DFT results

Task: estimate the r2SCAN on r2SCAN+rVV10 geometries result for a freestanding (001)-oriented tetragonal HfO2 (P42/nmc) thin film with a thickness of 2 cation layers (each surface loses 2 O per 25 Å² cell and gains 2 F per O lost, hkl referred to a 3.6 × 3.6 × 5.2 Å cell) (remark: not checked against measurements; the film left that phase as it relaxed, and what it became depends on the search; the bare film was held to its symmetry).
Answer: substitution energy per O replaced with 2 F, relative to the clean slab, with HF as reactant and H2O as by-product (negative if exothermic) -2.333 eV

Task: estimate the one-shot HSE06 on r2SCAN+rVV10 orbitals and geometries result for a free-standing (011) film of 8 cation layers cut from polar orthorhombic (Pca21) ZrO2 (polar axis c, with 3 H2O taken up on each face per 38 Å² cell) (remark: the same calculation in r2SCAN+rVV10 missed its lab check; includes the effect of the field from its faces' net charge; rough, as the bare film leaves this phase).
Answer: integral adsorption energy per H2O, starting from the uncovered film (negative for exothermic uptake) -0.877 eV

Q: What does HSE06 on r2SCAN+rVV10 geometries give for a freestanding (100)-oriented tetragonal Hf0.5Zr0.5O2 (P42/nmc) thin film with a thickness of 8 cation layers (3.6 × 3.6 × 5.2 Å cell setting, Hf/Zr ordered in alternate layers, substitutional NH on 1 O site(s) per 37 Å² of each surface) (remark: not checked against measurements; the film left that phase as it relaxed, and what it became depends on the search; rough, as the bare film leaves this phase)?
A: The energy of reaction of the bare film with NH3 to release H2O, per O replaced by NH (exothermic if negative) is 1.148 eV.

Task: estimate the one-shot HSE06 on r2SCAN+rVV10 orbitals and geometries result for a free-standing wurtzite (P6_3mc) GaN(0001) slab with 4 cation layers (2×2 lateral supercell (A = 35 Å²), F⁻ anions added on the positive polar face and H⁺ cations on the negative one, 3 per face) (remark: not checked against measurements; rough, as the bare film leaves this phase).
Answer: total-energy change per pair of compensating surface charges, relative to the bare film, with HF consumed (negative if favored) -3.063 eV

Task: estimate the LDA on r2SCAN+rVV10 geometries result for a free-standing (0001) film of 2 cation layers cut from wurtzite (P63mc) AlN (2×2 cell, with 1 × (N³⁻ added on the positive face and N³⁻ taken off on the negative face) per 33 Å² cell, faces named by its polarization as cut) (remark: not checked against measurements; unsure, as the film's gap is nearly or fully closed in r2SCAN+rVV10; the film left that phase as it relaxed, and what it became depends on the search; the phase may yet survive in DFT; rough, as the bare film leaves this phase).
Answer: reaction energy ΔEr for placing charges on the bare slab's two surfaces (per pair, exothermic if negative) 7.228 eV

Task: estimate the r2SCAN on r2SCAN+rVV10 geometries result for a free-standing wurtzite (P6_3mc) ZnO(0001) slab with 6 cation layers (2×2 slab, positive and negative faces covered with NH2⁻ and H⁺, respectively, at 2 per 36 Å² each) (remark: not checked against measurements; rough, as the bare film leaves this phase).
Answer: total-energy change per pair of compensating surface charges, relative to the bare film, with NH3 consumed (negative if favored) -2.437 eV

Q: What does LDA on r2SCAN+rVV10 geometries give for a free-standing (0001) film of 4 cation layers cut from hexagonal (P-3m1) La2O3 (indices based on a 3.9 × 3.9 × 6.1 Å unit cell, 2×2 supercell, coverage of 5 H2O per 53 Å² on each side) (remark: the same calculation in r2SCAN+rVV10 missed its lab check; the film left that phase as it relaxed, and what it became depends on the search; the phase may yet survive in DFT)?
A: The integral adsorption energy per H2O, starting from the uncovered film (negative for exothermic uptake) is -1.580 eV.

Task: estimate the r2SCAN+rVV10 result for a freestanding anatase (I41/amd) TiO2 (001) slab with 6 cation layers (3 adsorbed NH3 per face in a 2×2 cell (57 Å²)).
Answer: integral adsorption energy per NH3, starting from the uncovered film (negative for exothermic uptake) -0.988 eV